Computed values

Formula, Case, Functional, Remark, Transition-state energy relative to the isolated neutral site and gas-phase H2 [eV]
V_O near an interface of the Al-doped HfO2/SiO2/Si(001) stack, "0.8 Å into the amorphous SiO2 from interface 2, the first interface of SiO2 with HfO2, total charge 0, reaction: Si-Si + H2 → Si-H + H-Si", HISS, "one path at one site in one model; an end point may not be fully relaxed; may include a change elsewhere in the stack; more than one step, with one saddle converged; not checked against measurements", 3.02